Calculated properties

H-terminated Si(100)-(2×1) (one H per dimer atom), band of the Si-H stretch of SiH bonded to three Si (2 modes per cell) at the reacting site before the step Si-H* + HfCp(NMe2)3 → Si-Hf(C5H5)(NMe2)2* + HNMe2, 1.2 nm² supercell / r²SCAN+rVV10 / intensity-weighted mean harmonic frequency 2156 cm⁻¹ / anharmonic frequency (Morse estimate) 2075 cm⁻¹ / harmonic frequency with H replaced by D 1551 cm⁻¹
Q³ α-cristobalite SiO$_{2}$(101) surface (4.9 SiOH nm⁻²), band of the Si-O stretch of OH bonded to Si (mixed with the torsion of OH bonded to Si; motion of the slab's own bonds; 2 modes per cell) at the reacting site after the step O-H* + Hf(NEtMe)4 → O-Hf(NEtMe)3* + HNEtMe, 1.6 nm² supercell / rev-vdW-DF2 (remark: such values missed their lab check in r2SCAN+rVV10; the product may have lower forms) / intensity-weighted mean harmonic frequency 953 cm⁻¹
β-Si$_{3}$N$_{4}$(0001) with 6.0 NH$_{2}$/nm² and 6.0 NH/nm², band of the antisymmetric Si-N stretch of NH bonded to two Si (one mode per cell) at the reacting site after the step N-H* + SiMe3Cl → N-SiMe3* + HCl, 1.5 nm² supercell / r²SCAN+rVV10 (remark: such values missed their lab check in r2SCAN+rVV10; the product may have lower forms) / harmonic vibrational wavenumber ν̃ 998 cm⁻¹